crystal; symmetry; case; functional; typical distance from Nb to the nearest Nb [Å]; typical distance from Nb to the nearest Sc [Å]; typical distance from Nb to the nearest Al [Å]; typical distance from Sc to the nearest Sc [Å]; typical distance from Sc to the nearest Al [Å]; typical distance from Al to the nearest Al [Å]
Al3Sc; Pm-3m; randomly placed Nb atoms on Sc sites, defect-to-lattice-site ratio 5.8:100, corresponding to 23% of the scandium positions; DFT-PBEsol; 4.07; 4.02; 2.83; 4.03; 2.85; 2.84